Calculations on a C atom (in C2H7AlN; bonded to 2 H, C and Al) of the adsorbed product of the step N-AlEt2* + NH3 → N-AlEt(NH2)* + C2H6 (earlier: AlEt3 monomer binds at N-H and loses Et as C2H6) on β-Si3N4(0001) with 6.0 NH2 and 6.0 NH per nm² (coverage 0.67 per nm²) with r2SCAN ΔSCF on r2SCAN+rVV10 geometries (remark: its lab check passed, but had no case like this; the product may have lower forms) yield a binding energy Eb of the carbon 1s level with respect to the vacuum level of the surface without adsorbates (calibrated to one measured line) of 287.42 eV. Calculations on hexagonal Be5Zr (P6/mmm, hexagonal) (crystal structure from r2SCAN) with r2SCAN + Boltzmann transport with a constant mean free path (remark: this method missed its lab check) yield a 295 K ordinary Hall coeff. (low field, B along a, − for electrons, + for holes) of 6.78 ×10⁻¹⁰ m³/C, an ordinary Hall coefficient R0 in the low-field limit (T = 295 K, H ∥ c, negative for electrons) of 8.31 ×10⁻¹⁰ m³/C and a directional mean of the ordinary Hall coefficient for ωcτ ≪ 1 at 295 K (RH < 0 for electrons) of 7.29 ×10⁻¹⁰ m³/C. Calculations on the Σ75 (7-51)[11-2] symmetric tilt grain boundary in diamond-cubic Ge with r²SCAN (remark: not checked against measurements) yield a work of separation of the interface of 2.01 J m⁻². With r²SCAN, we obtain for a carbon substitutional on oxygen adjacent to the gallium self-interstitial (C_O–Ga_i) in monoclinic gallium oxide (net charge +3, Ga and O sites with Ga–O bond lengths of 1.84–1.87 Å (×4) and 1.84–1.94 Å (×3) respectively) (remark: such values missed their lab check, which had only other elements) a Ga 2p initial-state CLS (binding-energy scale, perfect-crystal reference) of one atom at a distance of 1.0 Å from the defect centre of 1.43 eV, a Ga 2p initial-state CLS (binding-energy scale, perfect-crystal reference) of one atom at a distance of 1.9 Å from the defect centre of 1.88 eV, a Ga 2p initial-state CLS (binding-energy scale, perfect-crystal reference) of one atom at a distance of 2.6 Å from the defect centre of 0.57 eV, a Ga 2p initial-state CLS (binding-energy scale, perfect-crystal reference) of one atom at a distance of 3.2 Å from the defect centre of 0.74 eV, a Ga 2p initial-state CLS (binding-energy scale, perfect-crystal reference) of one atom at a distance of 3.7 Å from the defect centre of 0.77 eV and a Ga 2p initial-state CLS (binding-energy scale, perfect-crystal reference) of one atom at a distance of 3.9 Å from the defect centre of 1.88 eV.